Simulation summary

[BEEF-vdW] ordered ZnSe₀.₁₂₅Te₀.₈₇₅ [Pmm2], +3.6% [100]/[001] shear strain: strong-absorption onset (α = 10 μm⁻¹) = 2.401 eV, R(589 nm) = 30.75 %, refractive index at 589 nm = 3.468, optical constant k at λ = 589 nm = 0.265, refractive index at 193 nm = 1.493
[GGA-PBEsol] ScNaS₂O₈ [C2/m]: strong-absorption onset (α = 10 μm⁻¹) = 4.793 eV, R(589 nm) = 7.466 %, refractive index at 589 nm = 1.752, optical constant k at λ = 589 nm = 0.000, refractive index at 193 nm = 2.020, optical constant k at λ = 193 nm = 0.262; vs expt.: ScNaS2O8 (β): refractive index = 1.565 (single crystal, at 589 nm, least principal value)
[MS0] 2H delafossite silver aluminate, +2.4% biaxial strain parallel to (112̄0), zero out-of-plane strain: strong-absorption onset (α = 10 μm⁻¹) = 3.045 eV, R(589 nm) = 20.01 %, refractive index at 589 nm = 2.619, optical constant k at λ = 589 nm = 0.000, refractive index at 193 nm = 0.849, optical constant k at λ = 193 nm = 0.832
[r2SCAN+D3(BJ)] xenon (Xe) [Im3̄m], at a pressure of 0.5 GPa: strong-absorption onset (α = 10 μm⁻¹) = 7.777 eV, R(589 nm) = 5.373 %, refractive index at 589 nm = 1.603, optical constant k at λ = 589 nm = 0.000, refractive index at 193 nm = 1.873, optical constant k at λ = 193 nm = 0.000; vs expt.: Xe (solid, Fm-3m) at ambient pressure: refractive index = 1.485 (at 589 nm, 80 K)
[r²SCAN] Na₃CrH₆ [C2/m], -1.5% biaxial strain parallel to (001), zero out-of-plane strain: strong-absorption onset (α = 10 μm⁻¹) = 4.269 eV, R(589 nm) = 9.823 %, refractive index at 589 nm = 1.913, optical constant k at λ = 589 nm = 0.000, refractive index at 193 nm = 1.643, optical constant k at λ = 193 nm = 0.991
[r²SCAN] strontium metatantalate (SrTa₂O₆) [P4/mmm], (001) in-plane biaxial strain of -1%: strong-absorption onset (α = 10 μm⁻¹) = 3.960 eV, R(589 nm) = 14.79 %, refractive index at 589 nm = 2.250, optical constant k at λ = 589 nm = 0.000, refractive index at 193 nm = 2.220, optical constant k at λ = 193 nm = 1.606
[GGA-PBEsol] KAlSe₂ [I4/mcm], +2.4% biaxial strain parallel to (001), zero out-of-plane strain: strong-absorption onset (α = 10 μm⁻¹) = 3.680 eV, R(589 nm) = 18.81 %, refractive index at 589 nm = 2.531, optical constant k at λ = 589 nm = 0.000, refractive index at 193 nm = 1.927, optical constant k at λ = 193 nm = 2.015
[GGA-PBEsol] alpha-strontium aluminate, -1.5% biaxial strain parallel to (010), zero out-of-plane strain: strong-absorption onset (α = 10 μm⁻¹) = 5.753 eV, R(589 nm) = 7.805 %, refractive index at 589 nm = 1.775, optical constant k at λ = 589 nm = 0.000, refractive index at 193 nm = 2.184, optical constant k at λ = 193 nm = 0.242; vs expt.: unstrained SrAl2O4 (P21): refractive index = 1.663 (at 589 nm, greatest principal value)
[r2SCAN+rVV10] Sn3Cl2Br4 [P-3m1]: strong-absorption onset (α = 10 μm⁻¹) = 3.318 eV, R(589 nm) = 18.50 %, refractive index at 589 nm = 2.509, optical constant k at λ = 589 nm = 0.000, refractive index at 193 nm = 1.575, optical constant k at λ = 193 nm = 1.827
[HSE] KBiSn₂O₆ [R3], using the KBiTi₂O₆ cell parameters: strong-absorption onset (α = 10 μm⁻¹) = 5.069 eV, R(589 nm) = 11.48 %, refractive index at 589 nm = 2.025, optical constant k at λ = 589 nm = 0.000, refractive index at 193 nm = 2.419, optical constant k at λ = 193 nm = 0.687
[DD-r2SCANH] Sr₂MgCl₆ [C2/m]: strong-absorption onset (α = 10 μm⁻¹) = 8.461 eV, R(589 nm) = 6.370 %, refractive index at 589 nm = 1.675, optical constant k at λ = 589 nm = 0.000, refractive index at 193 nm = 1.858, optical constant k at λ = 193 nm = 0.000
[GGA-PBEsol] Ti₄Co₃IrP₄ [P4̄3m], using the Ti₄Co₃IrAs₄ cell parameters: strong-absorption onset (α = 10 μm⁻¹) = 1.918 eV, R(589 nm) = 57.64 %, refractive index at 589 nm = 6.866, refractive index at 193 nm = 1.701, optical constant k at λ = 193 nm = 2.173
[HSE] Li₄CdN₂ [C2/m], (0001) in-plane biaxial strain of +1.2%: strong-absorption onset (α = 10 μm⁻¹) = 2.877 eV, R(589 nm) = 21.01 %, refractive index at 589 nm = 2.692, refractive index at 193 nm = 1.664, optical constant k at λ = 193 nm = 1.465
[AM05] K₂CuAuI₆ [I4/mmm]: strong-absorption onset (α = 10 μm⁻¹) = 0.835 eV, refractive index at 589 nm = 1.530, optical constant k at λ = 589 nm = 0.782, refractive index at 193 nm = 2.200, optical constant k at λ = 193 nm = 1.457
[Hartree-Fock] InNbP₂O₈ [C2/m]: strong-absorption onset (α = 10 μm⁻¹) = 9.827 eV, R(589 nm) = 4.743 %, refractive index at 589 nm = 1.557, optical constant k at λ = 589 nm = 0.000, refractive index at 193 nm = 1.644, optical constant k at λ = 193 nm = 0.000
[TASK] Rb₃CoH₆ [Fm3̄m], (111) in-plane biaxial strain of +2.4%: strong-absorption onset (α = 10 μm⁻¹) = 5.265 eV, R(589 nm) = 7.107 %, refractive index at 589 nm = 1.727, optical constant k at λ = 589 nm = 0.000, refractive index at 193 nm = 0.920, optical constant k at λ = 193 nm = 1.600
[HSE] Sr₃PbTi₂O₉ [P3̄m1]: strong-absorption onset (α = 10 μm⁻¹) = 4.622 eV, R(589 nm) = 14.07 %, refractive index at 589 nm = 2.200, optical constant k at λ = 589 nm = 0.000, refractive index at 193 nm = 1.706, optical constant k at λ = 193 nm = 1.134
[HSE] ZnGeP2 [Aem2]: strong-absorption onset (α = 10 μm⁻¹) = 2.735 eV, R(589 nm) = 30.65 %, refractive index at 589 nm = 3.475, optical constant k at λ = 589 nm = 0.128, refractive index at 193 nm = 2.187, optical constant k at λ = 193 nm = 2.634; vs expt.: ZnGeP2 (chalcopyrite, I-42d): refractive index = 3.1 (mid-infrared)
[rMS-RPBEl] As₂SSe₂ [C2/m], at a pressure of 1 GPa (remark: doubtful): strong-absorption onset (α = 10 μm⁻¹) = 1.187 eV
[GGA-PBEsol] Mg2Ti2Ir2InAl [P-4m2], -1% biaxial strain in the (001) plane: strong-absorption onset (α = 10 μm⁻¹) = 1.347 eV, R(589 nm) = 61.52 %, refractive index at 589 nm = 4.800, optical constant k at λ = 589 nm = 4.033, refractive index at 193 nm = 1.810, optical constant k at λ = 193 nm = 2.353
[HSE12s] LiAgAl2Sn2Se8 [Imm2], +1.5% uniaxial strain along [001]: strong-absorption onset (α = 10 μm⁻¹) = 2.813 eV, R(589 nm) = 24.15 %, refractive index at 589 nm = 2.874, optical constant k at λ = 589 nm = 0.386, refractive index at 193 nm = 2.272, optical constant k at λ = 193 nm = 2.390
[GGA-PBEsol] Ca₂AlTaO₆ [Fm3̄m], using the Sr₂AlTaO₆ cell parameters: strong-absorption onset (α = 10 μm⁻¹) = 4.363 eV, R(589 nm) = 15.08 %, refractive index at 589 nm = 2.269, optical constant k at λ = 589 nm = 0.000, refractive index at 193 nm = 2.212, optical constant k at λ = 193 nm = 1.162
[HSE] Ag₂HfWO₆ [R3] (remark: doubtful: two programs disagree under PBEsol): strong-absorption onset (α = 10 μm⁻¹) = 4.097 eV, R(589 nm) = 12.87 %, refractive index at 589 nm = 2.119, optical constant k at λ = 193 nm = 0.740
[HSE] MgGa₂GeO₆ [R3̄]: strong-absorption onset (α = 10 μm⁻¹) = 6.194 eV, R(589 nm) = 7.743 %, refractive index at 589 nm = 1.771, optical constant k at λ = 589 nm = 0.000, refractive index at 193 nm = 2.026, optical constant k at λ = 193 nm = 0.162